DFT results

At the optB88-vdW//r2SCAN+rVV10 level, a full inhibitor layer of aniline (bound by aniline + OH* → C6H6N* + H2O) on amorphous Al2O3 with 7.2 OH per nm² (1.11 nm² cell, 4.5 molecules per nm²) (remark: r2SCAN+rVV10 missed its lab check on layers' densities and losses; one patch of a glass that a learned potential made; the full layer is unfavourable at 200 °C and 100 Pa; the slab has a lower form) shows an average ΔE of reaction per molecule of 0.20 eV and an energy change on re-adsorption of the most loosely bound inhibitor molecule of 0.27 eV. At the ωB97X-D3(BJ) level, gaseous TiMeF (name: fluoro(methyl)titanium) shows a Hirshfeld charge of the titanium atom of 0.53 e, a Hirshfeld charge on the CH₃ ligand of -0.23 e, a Hirshfeld charge of the fluorine atom of -0.30 e, a Ti Hirshfeld spin population of 1.97, a methyl Hirshfeld spin population of 0.02 and a F Hirshfeld spin population of 0.02. According to DD-PBE0, O interstitial in 2:3:1 (In:Ga:Zn) amorphous In-Ga-Zn oxide (at a site where it rests at charge 0 as a peroxide ion, with O bonded to In at 2.12 Å, In at 2.19 Å, and O bonded to Ga at 2.00 Å, Ga at 2.03 Å, Fermi level at the conduction band minimum, against ½O2) (remark: a learned potential made the glass; not checked against measurements, and a related check on crystals missed; one site in one model) has an E_f (q = 0) of 1.11 eV and an E_f (q = -2) of -2.19 eV. According to ωB97M-V//ωB97X-D3(BJ), the gas-phase dissociation IrCp(N2) → Ir(N2) + Cp (remark: not checked against measurements) has a bond dissociation energy (BDE) at 0 K of 3.46 eV.